DFT results

NiAu4Zn5 (space group P4/mmm)
functional: r2SCAN meta-GGA
interband ε2 (3 eV): 10
interband ε2 (5 eV): 4.8